DFT results

Sn2Au3Ca2 in #12, neutral missing tin atom (v_{Sn}) (11-fold site), 42-atom simulation cell by r²SCAN → density of electronic states g(E) within roughly 0.4 eV on either side of the Fermi level 0.344 states/eV per atom
Fe3GaAl in R-3m by r²SCAN → V/N 14 Å³/atom
Pb3Au in #121, (110) surface, d_slab = 8.5 Å by PBEsol → nearest-neighbor distance averaged over all atoms 2.965 Å, vertical distance between the film's topmost and bottommost nuclei 6.425 Å, shortest interatomic distance 2.925 Å
kawazulite (Bi2Te2Se), substitutional bromine impurity at the tellurium site (Br_{Te}), 1/14 substitution by rVV10 → ΔE_sub -0.5 eV